formula; space group; system; method; remark; result
amorphous indium gallium zinc oxide with an atomic ratio of In:Ga:Zn = 2:1:1; -; Zn atom (bonded to 4 O at 1.92 to 2.00 Å), quenched sample no. 1, free of defects; r2SCAN with semicore states; "such values missed their lab check; a learned potential made the glass"; nuclear quadrupole coupling constant C_Q of ⁶⁷Zn -14.8 MHz
rutile GeO2; P4_2/mnm, no. 136; Si_i center; r2SCAN with HSE06 band edges + a hydrogenic model with r2SCAN's band mass; "a lower state may be missing; the host's gap may be too narrow; the carriers probably lie mostly on the host's atoms"; "(2+/+) double donor level above the valence band 3.67 eV; (2+/+) double donor level below the conduction band 0.09 eV"
silicon nitride wet-etch step in which aqueous HF with acetic acid breaks the Si-N bond of the model cluster Si(NH2)3-NH2; -; 3 additional explicit water molecules, 1 M preassociated etchant, associative pathway; ωB97M-V/SMD//B3LYP-D4; this method missed its lab check; "relative Gibbs energy of the pre-reactive complex (25 °C, separated reactants as zero) -12.9 kJ mol⁻¹; Gibbs free energy change at 25 °C from the separated reactants to transition state 1 (Si-F bond-forming step) -4.4 kJ mol⁻¹; G_rel of the 1st intermediate (adduct, T = 25 °C, referenced to separated reactants) -49.2 kJ mol⁻¹; Gibbs energy ΔG of the 2nd intermediate (addition complex) relative to the infinitely separated reactants at 25 °C -76.6 kJ mol⁻¹; Gibbs free energy change for forming the third intermediate (adduct) from the isolated reactants at 25 °C -39.4 kJ mol⁻¹; ΔG_IM4 relative to the sum of the isolated reactants (adduct, T = 25 °C) -59.9 kJ mol⁻¹"
β-Si3N4; -; Pt_Si center, charge 0, atom: N with 2 Si at 1.70 to 1.71 Å and 1 Pt at 1.88 Å, 1.9 Å from the defect; HSE06 ΔSCF on r2SCAN geometries; such values missed their lab check; "N 1s binding energy shift with respect to the corresponding site in the pristine bulk -0.13 eV; N 1s core-level binding energy shift relative to the average over N sites in the perfect crystal -0.44 eV"
Ba-alloyed SrTiO3 perovskite with 3 Ba on the Sr sublattice per 4 formula units; -; lowest arrangement found, (001) film clamped to the lattice of LaNiO3, space group P4mm, pseudocubic axes a ≤ b; DFT (LDA); "the same calculation in PBEsol on the r2SCAN+rVV10 structure missed its lab check; for one orientation of the dopants"; "ε_∞ along a 6.09; optical dielectric constant along the b axis 6.09; ε_∞ (E ∥ c) 5.12"
elementary step CH3C(CH)NCHCHNC(CH)CH3* → CH3C(CH)NCHCHN* + CH3CCH* on NiAl(110) with mixed Al/Ni termination; -; -; RPBE//rev-vdW-DF2; not checked against measurements; reaction energy with each species adsorbed separately -0.06 eV
gas-phase dissociative ionization e⁻ + GaF3(SMe2) → GaF2(SMe2) + F⁺ + 2 e⁻; -; -; r2SCAN-D4//ωB97X-D3(BJ); not checked against measurements; thermodynamic energy threshold E_thr at 0 K 22.95 eV
N/Ru(0001) with 1.3 N atoms nm⁻² adsorbed on the originally clean surface; -; reaction NH3(g) → N(surface) + 3/2 H2(g), surface area of 0.76 nm² per cell; RPBE//r2SCAN+rVV10; r2SCAN+rVV10 missed its lab check; integral reaction energy at this coverage, averaged from zero coverage 0.02 eV
Ge-doped GaN (P63mc, 2.78% of N sites substituted, 1.2×10²¹ cm⁻³); -; without spin-orbit coupling, periodic arrangement of neutral dopant atoms, undoped bulk r2SCAN cell dimensions; LAK on r2SCAN geometries; not checked against measurements; "host-core-aligned shift of the conduction band minimum (CBM) with doping 0.098 eV; remaining spectral weight at the bottom of the conduction band 93 %; percentage contribution of germanium to the conduction band minimum (CBM) 1.0 %; conduction band edge spin splitting (minority minus majority) 0.017 eV"
interstitial Al in amorphous WSi2; -; relaxed from the largest voids, site-averaged; DFT (r2SCAN); a learned potential made the glass; "atoms-in-molecules (AIM) charge on Al at the saddle of the easiest diffusion jump 1.92 e; atoms-in-molecules (AIM) volume of Al at the saddle of the easiest diffusion jump 6.4 Å³; Al magnetic moment at the saddle point of the easiest hop 0.0 Bohr magnetons; minimum Al–neighbour separation at the saddle point of the most facile hop 2.43 Å"
amorphous Al2O3 with 7.2 OH per nm²; -; reaction O-H* + HfCp(OMe)3 → O-Hf(OMe)3* + CpH (HfCp(OMe)3 = (cyclopentadienyl)trimethoxohafnium), 1.11 nm² cell; r2SCAN+rVV10; "this method missed its lab check on barriers; a higher saddle may lie on the way; a lower path may exist; crowded by its periodic images; one patch of a glass that a learned potential made; other bonds change too; the slab has a lower form"; "activation barrier relative to the adsorbed state 1.05 eV; TS energy relative to separated reactants -0.98 eV"
Mg and Zr co-doped wurtzite AlN (8.33% and 8.33% of cation sites, respectively); -; (0001) growth plane, +2% biaxial strain, one quasi-random Al40Mg4Zr4N48 simulation cell, free of domain walls; DFT (r2SCAN); not checked against measurements; "C11 323 GPa; C12 115 GPa; C13 111 GPa; C33 249 GPa; C44 117 GPa"